Calculated properties

Crystal  Case  Functional  Remark  Ge-Ge bond length (min) [Å]  Longest Ge–Ge bond length [Å]  Germanium–silicon bond distance to the adsorbate [Å]
germanium (100) surface (2×1) whose dimers each carry one hydrogen atom and one OH group, with all the groups on the same side of the row  surface Ge atom (bonded to 3 Ge, and to Si of the adsorbate; 1.6 Å below the adsorbate-free surface's top heavy atom) beside reacted Si2H6 (split into H3OSi (with OH from the slab, on Ge) and H4Si (with no bond to the surface)), adsorbed at a surface density of 0.78 × 10¹⁴ per cm²  r2SCAN+rVV10  other products may be lower  2.45  2.50  2.39